Compound & Symmetry & Case & Theory & Mean distance from S to its 6 nearest neighbours [Å] \\
\hline
BaCaSTe & P21/m & - & r²SCAN & 3.095 \\
triclinic Ag₂SnAsSe₂S₂ & P1 & m/n superlattice, m = 1, n = 1 & r²SCAN & 2.781 \\